First-principles data

YRh2Si in Fm-3m, no. 225
functional: DFT (r2SCAN)
rms Fermi velocity: 4.66 10⁵ m/s
a-axis plasma frequency: 4.17 eV
ωp,b: 4.17 eV
ωp,c: 4.17 eV